[r2SCAN+rVV10 shifted to the HSE06 gap] Cs₂RbRhO₂ (Pnnm, no. 58): refractive index at 589 nm (along a) = 2.14, refractive index at 589 nm (along b) = 2.28, refractive index at 589 nm (along c) = 2.26
[r2SCAN shifted to the HSE06 gap] Cu₉O₂(SeO₃)₄Cl₆ (C2/m, no. 12): refractive index at 589 nm (at 24° from c) = 1.98, refractive index at 589 nm (along b) = 2.03, refractive index at 589 nm (at 54° from a) = 2.10
[r2SCAN shifted to the HSE06 gap] Ra(OH)Br (Pnma, no. 62): refractive index at 589 nm (along a) = 1.77, refractive index at 589 nm (along b) = 1.80, refractive index at 589 nm (along c) = 1.77
[r2SCAN+rVV10 shifted to the HSE06 gap] GeO₂N (P2/m, no. 10): refractive index at 589 nm (along b) = 1.67, refractive index at 589 nm (at 20° from a) = 1.68, refractive index at 589 nm (at 29° from c) = 1.77
[r2SCAN shifted to the HSE06 gap] Al₂SnO₅ (Cmcm, no. 63): refractive index at 589 nm (along a) = 1.75, refractive index at 589 nm (along b) = 1.76, refractive index at 589 nm (along c) = 1.82
[r2SCAN+U shifted to the HSE06 gap] MgNiO₂ (P4/mmm, no. 123): refractive index at 589 nm (across c) = 2.00, refractive index at 589 nm (along c) = 2.01
[r2SCAN+rVV10 shifted to the HSE06 gap] HgP₂ (P6₃/mmc, no. 194): refractive index at 589 nm (across c) = 3.60, refractive index at 589 nm (along c) = 3.44
[r2SCAN shifted to the HSE06 gap] Cs3LaAc2O6 (C2/m): refractive index at 589 nm (perpendicular to the ab plane) = 1.89, refractive index at 589 nm (along a) = 1.95, refractive index at 589 nm (along b) = 1.95
[r2SCAN+rVV10 shifted to the HSE06 gap] IrSe₂F (P3m1, no. 156): refractive index at 589 nm (across c) = 3.90, refractive index at 589 nm (along c) = 2.84
[r2SCAN shifted to the HSE06 gap] Ca₂SiO₄ (C2/c, no. 15): refractive index at 589 nm (along b) = 1.69, refractive index at 589 nm (at 36° from a) = 1.69, refractive index at 589 nm (at 11° from c) = 1.70; vs experiment: Ca2SiO4 (α, P63/mmc): refractive index 1.724 (at 589 nm, in the basal plane)
[r2SCAN shifted to the HSE06 gap] Sm3SbO3 (C2/m): refractive index at 589 nm (along b) = 3.40, refractive index at 589 nm (at 12° from a) = 2.93, refractive index at 589 nm (at 41° from c) = 3.28
[r2SCAN shifted to the HSE06 gap] Cs₂ReClF₅ (I4mm, no. 107): refractive index at 589 nm (across c) = 1.56, refractive index at 589 nm (along c) = 1.61
[r2SCAN+U shifted to the HSE06 gap] Li₃FeV(P₂O₇)₂ (P1, no. 1): refractive index at 589 nm (at 54° from a) = 1.61, refractive index at 589 nm (at 49° from a) = 1.64, refractive index at 589 nm (at 39° from c) = 1.66
[r2SCAN shifted to the HSE06 gap] Na6AmO6 (R-3): refractive index at 589 nm (across c) = 1.93, refractive index at 589 nm (along c) = 1.92
[r2SCAN shifted to the HSE06 gap] CrThSe₃ (Pnma, no. 62): refractive index at 589 nm (along a) = 3.82, refractive index at 589 nm (along b) = 3.23, refractive index at 589 nm (along c) = 3.76
[r2SCAN+rVV10 shifted to the HSE06 gap] NaICl₄ (C2/c, no. 15): refractive index at 589 nm (at 17° from c) = 1.59, refractive index at 589 nm (at 11° from a) = 2.31, refractive index at 589 nm (along b) = 2.32
[r2SCAN shifted to the HSE06 gap] Cs2CuH5 (I4mm): refractive index at 589 nm (across c) = 1.81, refractive index at 589 nm (along c) = 1.84
[r2SCAN+U shifted to the HSE06 gap] RbGaUCl₆ (P3̄1c, no. 163): refractive index at 589 nm (across c) = 1.75, refractive index at 589 nm (along c) = 1.69
[r2SCAN+U shifted to the HSE06 gap] Ca₃Y₉Al₁₈CrSiO₄₈ (P1, no. 1): refractive index at 589 nm (at 53° from c) = 1.94, refractive index at 589 nm (at 13° from b) = 2.01, refractive index at 589 nm (at 37° from c) = 2.13
[r2SCAN+rVV10 shifted to the HSE06 gap] LaHI₂ (R3m, no. 160): refractive index at 589 nm (across c) = 2.33, refractive index at 589 nm (along c) = 2.31
[r2SCAN+U shifted to the HSE06 gap] Ca₂MnAsO₆ (P2₁/m, no. 11): refractive index at 589 nm (at 29° from a) = 2.04, refractive index at 589 nm (at 32° from c) = 2.16, refractive index at 589 nm (along b) = 2.16
[r2SCAN shifted to the HSE06 gap] Nb2FePtSn2 (I-42d): refractive index at 589 nm (across c) = 6.99, refractive index at 589 nm (along c) = 7.40
[r2SCAN+rVV10 shifted to the HSE06 gap] C₄H₈N₄ (P2₁/c, no. 14): refractive index at 589 nm (along b) = 1.59, refractive index at 589 nm (at 25° from c) = 1.69, refractive index at 589 nm (at 30° from a) = 1.75
[r2SCAN+rVV10 shifted to the HSE06 gap] Sc₃GaTe₆ (Cmc2₁, no. 36): refractive index at 589 nm (along a) = 4.15, refractive index at 589 nm (along b) = 4.02, refractive index at 589 nm (along c) = 4.30